{"compound": "Li7Mg", "space_group": "Fm-3m", "method": "r²SCAN", "R(450 nm) [%]": 75, "R(550 nm) [%]": 79, "R(633 nm) [%]": 90, "R(650 nm) [%]": 91}
{"compound": "TaVW", "space_group": "Imma", "method": "r²SCAN", "R(450 nm) [%]": 62, "R(550 nm) [%]": 62, "R(633 nm) [%]": 60, "R(650 nm) [%]": 59}
{"compound": "Zr2RuB6", "space_group": "Pbam", "method": "r²SCAN", "R(450 nm) [%]": 47, "R(550 nm) [%]": 47, "R(633 nm) [%]": 50, "R(650 nm) [%]": 50}
{"compound": "MnPdZn2", "space_group": "Fm-3m", "method": "r²SCAN", "R(450 nm) [%]": 31, "R(550 nm) [%]": 52, "R(633 nm) [%]": 67, "R(650 nm) [%]": 67}